{"formula": "BaH2TeO2F4", "sg": "Pmn21", "case": "Al_Te center, 1 in 4", "xc": "DFT-HSE06", "mean distance from the doped site to its 5 nearest neighbours [Å]": 1.802, "change in volume per atom [%]": 0.156}
{"formula": "CuTi2Sb3", "sg": "P-4m2", "case": "Ge_Sb center (5-fold site), 1 in 12", "xc": "DFT-r2SCAN", "remark": "doubtful: the result may have an error that comes from the set-up or the analysis", "mean distance from the doped site to its 5 nearest neighbours [Å]": 2.743}
{"formula": "YB6", "sg": "Pm-3m", "case": "Cl_B center, 1 in 24", "xc": "DFT-PBEsol", "mean distance from the doped site to its 5 nearest neighbours [Å]": 2.363, "change in volume per atom [%]": 6.483}
{"formula": "LaSe2", "sg": "C2/m", "case": "Sb_Se center (next to 4 La and 1 Se), 1 in 16", "xc": "DFT-r2SCAN", "remark": "doubtful: the cells may differ in a second way, such as a distortion that only some of them made, so their differences needn't come from the stated change", "mean distance from the doped site to its 5 nearest neighbours [Å]": 3.110}